Crystal	Space group	Functional	Result
barium calcium hafnium sulfide Ba3CaHf2S8	P-3m1	TPSS	harmonic mean of the directional hole effective masses 0.909 m_e
Ce2GeCl2	P-3m1	r2SCAN+D3(BJ)	mean atomic volume 28.0 Å3/atom
Au12Zn3Sn	P4/mmm	r²SCAN	mean density of states in a window of roughly ±0.4 eV centred on EF 0.314 states/eV per atom
TiSe	Pnma	r²SCAN	spectral reflectance at 589 nm 47.72 %; index of refraction n for 589 nm light 2.893; optical extinction coefficient at a wavelength of 589 nm 2.642; index of refraction n for 193 nm light 2.089; optical extinction coefficient at a wavelength of 193 nm 2.167